Calculated properties

An O atom (neighbours Zn at 1.90 Å (which has 5 O), In at 2.01 Å (4 O), In at 2.03 Å (5 O)) in amorphous InGaZnO4 with a low mass density of 4.75 g cm⁻³ (undefected host, quenched structure no. 2, broadening width 1 eV, energies corrected to reproduce the experimental peak in ZnO) was studied in LAK with a full core hole on r2SCAN geometries (remark: such values missed their lab check; a learned potential made the glass), where its oxygen K-edge photoabsorption onset (defined by σ reaching 0.25 Mb) equals 531.14 eV, its centroid energy of the O K-edge absorption spectrum between 528 and 548 eV equals 538.26 eV, its location of the 1st of 3 maxima in the O K-edge absorption cross-section equals 534.7 eV, its O K-edge absorption peak energy (2nd of 3 peaks) equals 536.9 eV and its O K-edge XAS peak energy E_peak (3rd of 3) equals 539.2 eV.